First-principles data

Formula  System  Method  Remark  Binding energy E_b of the iridium 4f7/2 level with respect to the Fermi energy after calibration to one experimental line [eV]  Ir 4f7/2 chemical shift referenced to the substrate's own Ir 4f7/2 line [eV]
(2×2) phase of fcc-site O on Ir(111) at 1/4 ML coverage  surface Ir atom (bonded to 9 Ir, and to 2 Si of the adsorbate; 1.3 Å below the adsorbate-free surface's top heavy atom) beside reacted Si2H6 (split into HOSi (with O from the slab, on Ir), 4 × H (on Ir) and SiH (on Ir and O)), adsorbed at an areal density of 0.98/nm²  RPBE ΔSCF on r2SCAN+rVV10 geometries  its lab check passed, but had no case like this; other products may be lower  60.38  -0.43